DFT results

Rh3Pd2PtO6 (space group C2/m) was studied in DFT-r2SCAN, where its average distance between Pd and its 2 nearest neighbours equals 2.001 Å and its average distance between Pt and its 2 nearest neighbours equals 1.987 Å.
Within DFT-PBEsol, RuRh3 (space group P-6m2) is found to have a lowest zone-center optical phonon frequency (negative if imaginary) of 107.7 cm⁻¹.
Within BEEF-vdW, CsRb3Co2O4 (space group Amm2) (remark: doubtful: it includes the strain energy of another functional's geometry) is found to have an E_f of -1.17 eV atom⁻¹.
AsCl2Br (space group P1) was studied in TASK, where its computed bandgap equals 3.14 eV.